PBEsol on HSE06 geometries predicts that the O-Si pair (O_i–Si_Hf) in ferroelectric orthorhombic hafnium oxide (charge -1, spin 1/2, about C1 symmetry, nucleus: O with 3 Hf at 2.03 to 2.14 Å, 4.55 Å from the atom with the most spin) (remark: this charge is never the stable one; the electron may be partly the host's own) has an isotropic ¹⁷O hyperfine coupling a of -3.91 MHz, an axial ¹⁷O hyperfine coupling b (A∥ = a + 2b) of -4.15 MHz, a quadrupole coupling eQVzz/h of ¹⁷O of 1.42 MHz and a net spin on the atom (in its Voronoi cell) of 0.025 electrons.

DFT-HSE06 predicts that a Pd atom occupying an Al lattice site (PdAl) in α-alumina in R-3c, #167 (charge 0, spin 1/2, about C1 symmetry, nucleus: O with 4 Al at 1.85 to 1.98 Å, 4.7 Å from the atom with the most spin) has an isotropic ¹⁷O hyperfine coupling a of -3.54 MHz, an axial ¹⁷O hyperfine coupling b (A∥ = a + 2b) of -1.36 MHz, a quadrupole coupling eQVzz/h of ¹⁷O of 2.80 MHz, a field-gradient asymmetry η of 0.43, a net spin on the atom (in its Voronoi cell) of 0.007 electrons and a net p spin on the atom (in its PAW sphere) of 0.006 electrons.

DFT-HSE06 predicts that the Sr-N pair (SrZr–NO) in monoclinic zirconia (charge +2, spin 1/2, on the O site with 3 Zr at a mean 2.09 Å, about C1 symmetry, nucleus: O with 1 N at 1.36 Å and 3 Zr at 2.26 to 2.42 Å, 1.36 Å from the atom with the most spin) has an isotropic ¹⁷O hyperfine coupling a of -13.6 MHz, an axial ¹⁷O hyperfine coupling b (A∥ = a + 2b) of -22.2 MHz, a quadrupole coupling eQVzz/h of ¹⁷O of -12.3 MHz, a field-gradient asymmetry η of 0.39, a net spin on the atom (in its Voronoi cell) of 0.114 electrons and a net s spin on the atom (in its PAW sphere) of 0.002 electrons.